| Formula | Symmetry | Case | Method | Remark | Result |
|---|---|---|---|---|---|
| gaseous FeCpMe(CO)2 | - | name: dicarbonyl(cyclopentadienyl)(methyl)iron | G0W0@ωB97X-D3(BJ)//ωB97X-D3(BJ) | not checked against measurements | binding energy of occupied level 1 counted down from the HOMO, degenerate levels counted once 7.9 eV; binding energy of occupied level 2 counted down from the HOMO, degenerate levels counted once 8.2 eV; binding energy of occupied level 3 counted down from the HOMO, degenerate levels counted once 8.6 eV; binding energy of occupied level 4 counted down from the HOMO, degenerate levels counted once 9.0 eV; binding energy of occupied level 5 counted down from the HOMO, degenerate levels counted once 9.8 eV; binding energy of occupied level 6 counted down from the HOMO, degenerate levels counted once 9.8 eV |
| β-silicon nitride | - | As replacing Si, charge -3, As relaxed off the site, like an interstitial beside a vacancy, no free-carrier scattering, 1e20 defects/cm³, averaged over directions | PBEsol (partly with r²SCAN force constants) + T-matrix and Boltzmann transport | the same calculation in r2SCAN missed its lab check on dopants that give free carriers; the defect's scattering is probably a little low; this method makes the pure crystal's conductivity far too high | lattice thermal conductivity (LTC) at T = 200 K 64.9 W/mK; lattice thermal conductivity (LTC) at T = 400 K 40.3 W/mK; lattice thermal conductivity (LTC) at T = 600 K 31.0 W/mK |
| reaction Ti(N(CH3)2)3(Cp)* → Ti(CH3NCH2)(N(CH3)2)2(Cp)* + H* on Si-terminated C54-TiSi2(111) precovered with 13.2 H per nm² | - | 1.82 nm² cell | RPBE//rev-vdW-DF2 | the layer has a lower arrangement that the search missed; the surface itself rearranges; counts from the reactant's rearranged layer; the top may be too high, as its layer is in a higher form than the reactant's; the search may have missed a lower arrangement of the layer; may include a further rebuilding of the surface; no saddle, and the path may rise further | E<sub>a</sub>,app along the proposed path (gas-phase reactant as reference) 1.89 eV |
| amorphous In-Ga-O with In:Ga = 1:5 | - | O atom (neighbours Ga at 1.81 Å (which has 4 O), In at 2.18 Å (6 O), In at 2.32 Å (5 O); 3.13 Å from the defect) at an O vacancy holding one H (charge -1; as H on metal; the missing O was bonded to 1 In and 2 Ga; nearest metals Ga at 1.7 Å, In at 1.9 Å, Ga at 2.1 Å, Ga at 3.1 Å and Ga at 3.6 Å) | HSE06 ΔSCF on r²SCAN geometries | not checked against measurements; a learned potential made the glass; metals trap two of the electrons, and in HSE06 such forms are almost never as stable as charge +1; without the cell's charged background, about 0.2 eV higher per unit of positive charge | E<sub>B</sub>(O 1s) − ⟨E<sub>B</sub>(O 1s, defect-free film)⟩ -0.96 eV |
| Pt(111) (clean surface) | - | O atom (in CO; bonded to C; one of 2 alike) of the adsorbed product of the step Co(C5H5)(CO)* → Co(C5H5)* + CO* (earlier: CoCp(CO)2 dissociates at its bond to CO), coverage 0.94 per nm² | r²SCAN ΔSCF on r²SCAN+rVV10 geometries | not checked against measurements; the program warned about the relaxation's electronic state; the product may have lower forms | ΔE<sub>B</sub>(O 1s) + Φ(adsorbate-free surface), relative to gaseous (C5H5)Co(CO)2, O bonded to C -2.85 eV; initial-state part of the O 1s shift (relative to O bonded to C in gaseous CoCp(CO)2, after adding the adsorbate-free surface's work function) 0.21 eV; final-state (screening) part of the O 1s shift (relative to O bonded to C in gaseous CoCp(CO)2, after adding the adsorbate-free surface's work function) -3.06 eV |
| hydroxylated α-Al<sub>2</sub>O<sub>3</sub>(0001) surface with 15.3 bridging OH groups per nm² | - | band of the O-H stretch of hydrogen-bonded OH bonded to two Al (the 3rd highest in wavenumber of 4 such; one mode per cell) at the reacting site after the step O-H* + (O)2HfCl2* → (O)3HfCl* + HCl (earlier: HfCl4 binds at O-H and loses Cl as HCl, then the grafted group loses Cl as HCl to another O-H), 1.4 nm² cell | r²SCAN+rVV10 | such values missed their lab check in r2SCAN+rVV10; the product may have lower forms; rough for a hydrogen-bonded group | Morse-corrected vibrational frequency 3517 1/cm |
| anatase TiO2 | I41/amd | Y on Ti's site, in the growth that favours it most, with chemical potentials relative to the elements of -8.46 eV for Y and -7.8 eV for Ti | r²SCAN with HSE06 band edges | not checked against measurements | defect formation energy of the +2 charge state for E<sub>F</sub> at the valence band edge 1.50 eV; defect formation energy of the +1 charge state for E<sub>F</sub> at the valence band edge 2.13 eV; defect formation energy of the 0 charge state for E<sub>F</sub> at the valence band edge 3.05 eV |
| amorphous Ga-Zn-O with Ga:Zn = 1:1 | - | Ga atom (bonded to 4 O; to 5 O without the defect; 2.56 Å from the defect) at an O vacancy (charge +2; the missing O was bonded to 2 Ga and 2 Zn; nearest metals Ga at 2.2 Å, Zn at 2.4 Å, Zn at 2.5 Å, Ga at 2.6 Å and Ga at 3.2 Å) | LAK on r²SCAN geometries | such values missed their lab check; a learned potential made the glass | ⁷¹Ga C_Q 15.6 MHz |
| polar orthorhombic (Pca21) HfO2 with Y on 12.5% of the cation sites and compensating vacancies on 3.12% of the O sites | - | (001) film at -2% biaxial strain, one quasi-random Hf28Y4O62 cell, single domain, axis 1 the long one and 3 along the polarization as counted from fluorite | GGA-PBEsol | not checked against measurements | elastic stiffness constant C<sub>11</sub> 389 GPa; elastic stiffness constant C<sub>22</sub> 387 GPa; elastic stiffness constant C<sub>33</sub> 411 GPa; elastic stiffness constant C<sub>23</sub> 150 GPa; elastic stiffness constant C<sub>13</sub> 138 GPa; elastic stiffness constant C<sub>12</sub> 188 GPa |
| 3C-silicon carbide | - | interstitial P atom, charge +1, no free-carrier scattering, 1e20 defects/cm³ | HSE06 (partly with r²SCAN force constants) + T-matrix and Boltzmann transport | the same calculation in r2SCAN missed its lab check on dopants that give free carriers; the defect's scattering is probably a little low; from a small supercell, whose images affect the defect strongly | mean phonon-defect scattering rate at 2 THz (force-constant perturbation only) 0.70 ns⁻¹; mean phonon-defect scattering rate at 3 THz (force-constant perturbation only) 4.6 ns⁻¹; mean phonon-defect scattering rate at 4 THz (force-constant perturbation only) 24 ns⁻¹; mean phonon-defect scattering rate at 6 THz (force-constant perturbation only) 200 ns⁻¹; mean phonon-defect scattering rate at 8 THz (force-constant perturbation only) 200 ns⁻¹; mean phonon-defect scattering rate at 12 THz (force-constant perturbation only) 140 ns⁻¹ |
| cubic boron arsenide | F-43m, #216 | As-site vacancy, net spin 1 μB at charge 0 and 0 μB at charge -1 | HSE | the same atoms are lower as another defect; the spin is unsure; may be a broken-symmetry spin state | acceptor ionization energy (0/-) 1.10 eV; acceptor level (0/-) below E<sub>c</sub> 0.72 eV |
| gallium nitride (GaN) | - | Mn replacing Ga next to Cd replacing Ga, in its lowest form at each charge | r²SCAN | not checked against measurements | donor level (+/0) above E<sub>v</sub> 0.84 eV; pressure derivative of the (+1/0) level position above the valence-band maximum 3 meV/GPa; pressure dependence of the (+1/0) level depth below E<sub>C</sub>, d(E<sub>C</sub> − E<sub>T</sub>)/dP 32 meV/GPa |